Simulation summary

formula; functional; interface energy [J/m²]
SrVO3 on SiGe(001); r2SCAN; -1.28